{"compound": "HCOOH on Si(110) whose top Si atoms each carry one H", "system": "coverage 0.80 per nm², reacted: CH3O2 (with H from the surface, on Si)", "method": "r2SCAN+rVV10", "remark": "not checked against measurements; other products may be lower", "ΔE_ads, reactive, from the gas phase (exothermic < 0) [eV]": -1.10}
{"compound": "dissociation of gaseous GeO(OH)2⁻ into GeO(OH) and OH⁻", "method": "ωB97M-V//ωB97X-D3(BJ)", "remark": "not checked against measurements", "energy of dissociation at 0 K [eV]": 3.59}
{"compound": "gaseous LaCl3(NCMe)⁻", "system": "doublet, anion of: (acetonitrile)trichlorolanthanum", "method": "ωB97X-D3(BJ)", "ZPE correction [eV]": 1.283}
{"compound": "a-InGaZnO4 model prepared by cooling at 270 K/ps", "system": "O atom (bonded to 2 Ga and 2 Zn at 1.90 to 2.26 Å), undefected host, quenched structure no. 3", "method": "r²SCAN", "remark": "such values missed their lab check; a learned potential made the glass", "¹⁷O quadrupolar coupling constant C_Q [MHz]": 4.39, "quadrupolar asymmetry": 0.73}
{"compound": "single Cu adatom on Cu(111) with 25% of the surface-layer atoms replaced by Ni", "method": "GGA-PBEsol", "remark": "the same calculation in r2SCAN+rVV10 missed its lab check on metal adatoms; the added element's arrangement is assumed", "atomic adsorption energy with respect to the isolated atom (negative means binding) [eV]": -3.197}
{"compound": "rhombohedral silver antimony ditelluride", "system": "r2SCAN-optimized geometry", "method": "LAK", "remark": "without dispersion, so weakly bound layers or chains may lie too far apart; the lattice has imaginary phonons at 295 K in one or more functionals", "areal ballistic conductance for transport normal to the (0001) plane [×10¹⁵ S/m²]": 0.163, "areal ballistic conductance for transport normal to the (10-10) plane [×10¹⁵ S/m²]": 0.165, "areal ballistic conductance for transport normal to the (11-20) plane [×10¹⁵ S/m²]": 0.163, "areal ballistic conductance for transport normal to the (10-11) plane [×10¹⁵ S/m²]": 0.162}
{"compound": "SiH2(NEt2)2 adsorbed on bare Co(0001)", "system": "coverage 0.68 per nm², reacted: split into SiC8H21N2 (on Co) and H (on Co), 1 Si-H bond opened", "method": "vdW-DF2", "remark": "the same calculation in r2SCAN+rVV10 missed its lab check; other products may be lower", "ΔE_ads, reactive, from the gas phase (exothermic < 0) [eV]": -1.27}
{"compound": "amorphous indium gallium oxide with an atomic In:Ga ratio of 3:1", "system": "O atom (bonded to 3 In and 1 Ga; 3.72 Å from the defect) at interstitial H (charge -1; as a hydroxyl; nearest metals In at 2.5 Å, In at 2.7 Å, In at 2.7 Å, In at 2.7 Å and In at 2.8 Å)", "method": "r²SCAN", "remark": "not checked against measurements; a learned potential made the glass; it may ionize in a larger cell; metals trap two of the electrons, and in HSE06 such forms are almost never as stable as charge +1; without the cell's charged background, about 0.2 eV higher per unit of positive charge; with the core hole its sign may differ", "initial-state ΔBE(O 1s) vs. the O mean in the defect-free film [eV]": 0.26, "O 1s binding energy shift in the initial-state approximation, relative to the same atom without the defect [eV]": 0.00}
{"compound": "perovskite cell of 4 SrTiO3 units with 3 of its strontium atoms replaced by barium", "system": "lowest arrangement found, (110) film clamped to the lattice of SrRuO3, space group Pmm2", "method": "HSE06 on r2SCAN+rVV10 geometries", "remark": "not checked against measurements; for one orientation of the dopants", "theoretical bandgap [eV]": 3.52}
{"compound": "gaseous SeCl3⁻", "system": "singlet, anion of: selenium trichloride", "method": "ωB97X-D3(BJ)", "harmonic wave number ν̃ of vibration 1 of 6 in order of increasing energy [cm^-1]": 107, "harmonic wave number ν̃ of vibration 2 of 6 in order of increasing energy [cm^-1]": 132, "harmonic wave number ν̃ of vibration 3 of 6 in order of increasing energy [cm^-1]": 162, "harmonic wave number ν̃ of vibration 4 of 6 in order of increasing energy [cm^-1]": 214, "harmonic wave number ν̃ of vibration 5 of 6 in order of increasing energy [cm^-1]": 262, "harmonic wave number ν̃ of vibration 6 of 6 in order of increasing energy [cm^-1]": 418}
{"compound": "the aqueous equilibrium [Mn(NO3)(H2O)5]⁺ ⇌ [Mn(NO3)(OH)(H2O)4] + H⁺", "system": "ligand, in any protonation state: nitrate", "method": "r2SCAN-D4/SMD//B3LYP-D4 with no outer waters and a literature proton hydration energy", "remark": "the same calculation in ωB97M-V/SMD missed its lab check; the method's mean absolute error on like measurements is 4.0 log units", "pKa value at 25 °C": 10.2}
{"compound": "unsupported (110) nanosheet comprising 6 cationic layers of t-HfO2 (P42/nmc)", "system": "1 adsorbed NH3 per face per 26 Å² surface unit cell, indices based on a 3.6 × 3.6 × 5.2 Å unit cell", "method": "r2SCAN+rVV10", "remark": "not checked against measurements; the film left that phase as it relaxed, and what it became depends on the search", "average cation Bader charge in cation layer 1 from the surface (averaged over both surfaces) [e]": 2.60, "average cation Bader charge in cation layer 2 from the surface (averaged over both surfaces) [e]": 2.65, "average cation Bader charge in cation layer 3 from the surface (averaged over both surfaces) [e]": 2.65}
{"compound": "first intermediate in the aqueous cleavage of the Si-Ge bond of Si(GeH3)(OH)2-GeH3 (a cluster model of SiGe) by water", "system": "3 further explicit waters, in pure water, associative path; at this point: adduct", "method": "ωB97M-V/SMD//B3LYP-D4", "Wiberg bond order between the central Si and the leaving Ge": 0.66, "intrinsic atomic orbital partial charge on the central silicon atom [e]": 1.31, "IAO charge on the leaving Ge [e]": -0.07}
{"compound": "[Ru(H2O)6]³⁺ + C2H2N3⁻ ⇌ [Ru(C2H3N3)(OH)(H2O)4]²⁺ + H2O in water", "system": "ligand, in any protonation state: 1,2,4-triazole", "method": "ωB97M-V/SMD//B3LYP-D4 with no outer waters", "remark": "this method missed its lab check; the method's mean absolute error on like measurements is 8.1 log units", "log10 of the association constant at 25 °C": 28.8, "standard Gibbs free energy of reaction at 25 °C [kJ mol⁻¹]": -164.2}
{"compound": "reaction [Ru(NH3)5(H2O)]³⁺ ⇌ [Ru(NH3)5(OH)]²⁺ + H⁺ in aqueous solution", "method": "PBE0-D3(BJ)/SMD//B3LYP-D4 with 12 explicit outer waters", "remark": "the same calculation in ωB97M-V/SMD missed its lab check; the method's mean absolute error on like measurements is 2.2 log units", "pKa value at 25 °C": -0.2}
{"compound": "gaseous Ge(GeH3)Cl3", "system": "name: trichloro(germyl)germane", "method": "r2SCAN-D4//ωB97X-D3(BJ)", "remark": "this method's mean absolute error is over its lab check's limit", "vertical IP [eV]": 10.18}
{"compound": "pristine Mo(110)", "system": "surface Mo atom (bonded to 10 Mo, and to C and W of the adsorbate; level with the adsorbate-free surface's top heavy atom) beside the adsorbed product of the step W(CO)6 → W(CO)5* + CO*, θ = 0.89 nm⁻²", "method": "r2SCAN ΔSCF on r2SCAN+rVV10 geometries", "remark": "its lab check passed, but had no case like this; the product may have lower forms", "binding energy E_b of the molybdenum 3d5/2 level with respect to the Fermi energy after calibration to one experimental line [eV]": 227.69, "XPS chemical shift of Mo 3d5/2 from the substrate component [eV]": -0.20, "initial-state Mo 3d5/2 chemical shift referenced to the substrate signal [eV]": -0.19, "Mo 3d5/2 core-level shift from the substrate line (final-state part only) [eV]": -0.01}
{"compound": "baddeleyite (zirconium oxide)", "system": "Ga_i migration, path: the lowest for long-range travel along one line, charge +1", "method": "GGA-PBEsol", "remark": "a rival form or path lies close; not checked against measurements", "activation volume for migration (positive when the barrier increases with pressure) [Å^3]": 9.9, "biaxial strain sensitivity of the activation energy for migration, (001) plane, tension positive [meV/%]": 11, "strain sensitivity of the diffusion (migration) barrier, ∂E_m/∂ε, uniaxial stress along [100], tension positive [meV/%]": 47}
{"compound": "tetragonal PbTiO3(001) film (space group P4mm) between two short-circuited SrO-terminated SrRuO3(001) electrodes", "system": "17 cation planes thick, ending in TiO2, cubic perovskite SrRuO3 strained to fit the film, abrupt single-domain model, with Al in place of all the outermost cations at its top interface, polarized toward the top interface, reached by spontaneous reversal from the opposite polarity", "method": "r2SCAN+rVV10", "remark": "not checked against measurements; sensitive to spin; carriers spilled into the film in r2SCAN+rVV10, so barriers and fields reflect a pinned band edge, not the interface", "electric displacement D at the film center [μC/cm2]": 76.1}
{"compound": "polar Pca2₁ phase of ZrO2 with 3.12 cat.% Ti", "system": "no applied stress, one SQS realization with cell contents Zr31TiO64", "method": "r2SCAN+rVV10", "remark": "not checked against measurements", "Hill-averaged bulk modulus [GPa]": 199, "shear modulus (Voigt–Reuss–Hill average) [GPa]": 107}
{"compound": "the reaction chain-C6* → 2 CCC* on Si-terminated NiSi2(111)", "system": "chain-C6: a chain of bare carbon atoms", "method": "harmonic transition-state theory on r2SCAN+rVV10//rev-vdW-DF2", "remark": "the same calculation in rev-vdW-DF2 missed its lab check on barriers; a much lower path may exist", "common logarithm of the rate constant of the back reaction in s⁻¹ per site, at 300 °C and unit coverages": 4.7}
{"compound": "otherwise clean (110)-oriented GaAs surface", "system": "reaction CH3* + H* → CH4(g) (recombinative desorption) at two top atoms that surface each other across a trough (Ga-CH3 and As-H), slab model with a 1.35 nm² lateral cell", "method": "transition-state theory on rev-vdW-DF2//r2SCAN+rVV10", "remark": "r2SCAN+rVV10 missed its lab check on barriers", "decadic logarithm of the kinetic constant for passing over the barrier, k in s⁻¹, at 400 °C": 4.9, "decadic logarithm of the kinetic constant for passing over the barrier, k in s⁻¹, at 550 °C": 6.3, "decadic logarithm of the kinetic constant for passing over the barrier, k in s⁻¹, at 700 °C": 7.2}
{"compound": "interstitial H at the coincidence interface of Si-terminated CoSi2(111) with bcc Ta(110)", "system": "one solute atom per 1.22 nm², with Ta strained 0.5% and -1.5% to fit a 5:8 surface-cell match at 24.7° rotation", "method": "r²SCAN", "remark": "not checked against measurements; an idealized interface, with no sites tried inside the Ta; the conductor would break within itself first", "free-surface segregation energy from an interstitial site in bulk CoSi2 (negative if bound) (solute on the Ta fracture surface) [eV]": -2.03}
{"compound": "(0001) face of beta-Si3N4 carrying 6.0 silicon-hydrogen bonds and 6.0 NH groups per square nanometre", "system": "HfCl4 adsorbed, A = 1.50 nm², P = 10 Pa", "method": "transition-state theory on HSE06-D3(BJ)//r2SCAN+rVV10", "remark": "not checked against measurements", "log10 θ_mol,eq (fractional, non-reactive) at 250 °C": -4.7}
{"compound": "α-quartz silicon(IV) oxide", "space_group": "P3_221", "system": "gold-on-silicon substitution, total spin moment of 1 μB in the -2 charge state and 0 μB in the -3 charge state, with a metastable structure in the -2 charge state", "method": "HISS", "remark": "an unsure charge correction; one vibration describes it poorly; such values missed their lab check", "Huang–Rhys factor in charge state -2, starting from the geometry of charge state -3": 65, "ħω_eff, charge state q = -2, along the -2/-3 configuration coordinate [meV]": 19, "Huang–Rhys factor in charge state -3, starting from the geometry of charge state -2": 75, "ħω_eff, charge state q = -3, along the -2/-3 configuration coordinate [meV]": 18, "full width at half maximum of the emission band at 0 K for hole capture at charge -3 [eV]": 0.53}
{"compound": "the reaction SiF3CH3* → SiF2CH3* + F* on Si-terminated C54-TiSi2(111)", "method": "rev-vdW-DF2", "remark": "this method missed its lab check", "activation barrier relative to the adsorbed reactant [eV]": 0.97, "E_TS − E(gas-phase reactant) [eV]": 0.70}
{"compound": "non-crystalline Al2O3 with 7.2 surface OH groups per square nanometer", "system": "reaction [C5H7O2]* + Ru(EtCp)2 → EtCp* + [C5H7O2]Ru(EtCp)* (Ru(EtCp)2 = bis(ethylcyclopentadienyl)ruthenium) at a full inhibitor layer of acetylacetone (enol) (bound by Hacac + OH* → C5H7O2* + H2O; 3.6 per nm²), 1.11 nm² of surface per supercell", "method": "r2SCAN+rVV10", "remark": "not checked against measurements; a surface atom is drawn up, over an unknown barrier; from a constrained structure, not a true saddle; one patch of a glass that a learned potential made; the slab has a lower form", "E_TS − E(separated reactants) [eV]": 3.63}
{"compound": "gaseous Cu(dmap)⁺", "system": "doublet, cation of: (1-dimethylamino-2-propoxo)copper", "method": "ωB97X-D3(BJ)", "ZPE correction [eV]": 4.745}
{"compound": "first transition state in the aqueous oxidation of the Si-Si bond of Si(OSiH3)(SiH3)(OH)-SiH3 (a cluster model of silicon with oxygen) by H2O2", "system": "3 further explicit waters, etchant at 1 mol/L, multistep oxidation; at this point: Si-O forms and 3 H transfers", "method": "B3LYP-D4/C-PCM", "Si-Si bond distance (bond to the leaving group) [Å]": 2.367, "imag. freq. (abs. value) [cm^-1]": 623, "internuclear distance of the nascent Si–O bond [Å]": 1.891, "angle between the forming bond and the leaving-group bond [degrees]": 85}
{"compound": "HCO* → CH* + O* on the N-terminated ε-TaN(10-11) surface", "method": "optB88-vdW//rev-vdW-DF2", "remark": "the same calculation in rev-vdW-DF2 missed its lab check", "activation barrier relative to the adsorbed reactant [eV]": 1.14}
{"compound": "the reaction Al(CH3CH(CH2)CH3)Cl* → Al(CH3CH(CH2)CH3)* + Cl* on Al/Rh-terminated RhAl(110)", "method": "optB88-vdW//rev-vdW-DF2", "remark": "this method puts whole depositions too far uphill", "ΔE_r (each adsorbed species calculated separately) [eV]": 0.05}
{"compound": "4H-carborundum", "system": "nickel at an interstitial site, 4H polytype, charge +1, spin 1/2, about Cs symmetry, nucleus: Si with 4 C at 1.85 to 1.89 Å, 3.79 Å from the atom with the most spin, mean of 2 alike", "method": "HSE", "remark": "the isotropic part lacks core polarization", "isotropic HFCC of ²⁹Si [MHz]": -11.7, "²⁹Si anisotropic HFCC A_aniso (A∥ = A_iso + 2A_aniso) [MHz]": -2.77}